DFT results

## NbCo2Si (Fm-3m, cubic)
PBEsol+DMFT results
theoretical band-gap energy: 0.00 eV

## CO2 (Cmce), at 4 GPa
r2SCAN+D3(BJ) results
theoretical minimum direct band gap: 8.100 eV

## CH3BrClF (Pnma, orthorhombic)
LDA results
directionally averaged hole effective mass (harmonic mean): 1.665 m₀

## ZnIr2Ge (Fm-3m, cubic)
PET-OMat-S (machine-learned potential) results
formation enthalpy: -0.18 eV atom⁻¹

## RuIrAg3Al5 (Cm, monoclinic)
PBEsol results
formation enthalpy: -0.30 eV atom⁻¹

## Au2Cu (Cmmm, orthorhombic)
LAK results
remark: doubtful: it includes the strain energy of another functional's geometry
energy relative to the ordered I4/mmm structure: 29.62 meV per atom

## CrSn2 (P6222, hexagonal)
r2SCAN+SOC results
average DOS within approximately ±0.2 eV of the Fermi level: 0.615 states/eV per atom
maximum local spin moment: 3.441 Bohr magnetons
maximum absolute local orbital moment: 0.018 Bohr magnetons

## BaSr3Zr4O12 (P-42m, tetragonal)
HSE06 results
theoretical band-gap energy: 5.10 eV

## C8H12N4 (P-1, triclinic), P = 0.5 GPa
HSE06+D3(BJ) results
lowest ω_opt(Γ) (< 0 if imaginary): 74.06 cm^-1

## Ga7AlTe2Se6 (P3m1, trigonal), [1-100] axis strained uniaxially by +1%
r2SCAN+D3(BJ) results
cell volume per atom: 26.1 A^3/atom

## Na9NTe3 (Pm-3m, cubic)
PBEsol results
ρ: 3.036 g/cm^3
average nearest-neighbor distance ⟨dNN⟩: 2.750 angstrom
unit cell dimension a: 6.912 angstrom
mean radius of the first coordination shell around the sodium site: 3.119 angstrom

## HfCrPt6 (P4/mmm, tetragonal)
MACE-MPA-0 (machine-learned potential) results
formation enthalpy: -0.67 eV atom⁻¹

## NaGaCr2O8 (C2/m, monoclinic), ε_biax = +1.2% in the (100) plane
PBEsol results
CBM effective mass: 2.31 m₀

## Sc4CGa2 (I4/mmm), on the lattice of Y4CGa2
HSE06 results
modulus of rigidity (Hill average): 16.67 GPa
E_Hill: 34.77 GPa
stiffness matrix element C11: 78.22 GPa
stiffness matrix element C12: -17.28 GPa
stiffness matrix element C13: 2.34 GPa
stiffness matrix element C33: 11.86 GPa

## CuMg3O4 (R-3m, rhombohedral), keeping the CdMg3O4 lattice
MS-PBEl results
average DOS within approximately ±0.2 eV of the Fermi level: 0.537 states/eV per atom
spin polarisation in the vicinity of the Fermi level: -100 %
maximum local spin moment: 0.647 Bohr magnetons

## Sr3ZnS4 (P4/mmm, tetragonal)
DD-RSH-CAM results
theoretical band-gap energy: 2.80 eV

## CsKAl2Pb2 (P4mm, tetragonal)
PBEsol results
remark: doubtful: the k-mesh, or the interpolation on it, may be too coarse
average DOS within approximately ±0.2 eV of the Fermi level: 0.155 states/eV per atom

## trigonal K2GeF6, ε_biax = +2.4% in the (0001) plane
PBEsol results
unit cell dimension a: 5.764 angstrom
c lattice constant: 4.584 angstrom
ρ: 3.334 g/cm^3
average nearest-neighbor distance ⟨dNN⟩: 2.058 angstrom
shortest F–X distance (X in the first shell): 1.823 angstrom
longest F–X distance (X = first-shell neighbor): 1.823 angstrom
observed: unstrained K2GeF6 (P-3m1): a = 5.62, c = 4.65 Å (X-ray diffraction), density 3.32 g/cm³

## Rb2FeF5 (P4/mmm), +3% uniaxial strain along [001], other dimensions held
PBEsol results
E_strain: 4.493 meV per atom
uniaxial stress (tension positive): 2.526 GPa

## Hg5ZnSe5Te (Pmm2, orthorhombic)
LDA results
cell volume per atom: 28.2 A^3/atom

## PdO2F2 (P-1), at 0.5 GPa
mBJ results
theoretical band-gap energy: 2.07 eV

## Na2ZnMnCl6 (R3, rhombohedral)
PET-OMat-S (machine-learned potential) results
modulus of rigidity (Hill average): 9.52 GPa
E_Hill: 26.02 GPa
stiffness matrix element C11: 49.99 GPa
stiffness matrix element C12: 29.66 GPa
stiffness matrix element C13: 19.88 GPa
stiffness matrix element C33: 55.28 GPa

## ZnNi5 (P6/mmm)
PET-OMat-S (machine-learned potential) results
bulk modulus B0: 156 GPa

## GaSb (Pa-3, cubic), ε_biax = +1.6% in the (111) plane
MS1 results
average DOS within approximately ±0.4 eV of the Fermi level: 0.182 states/eV per atom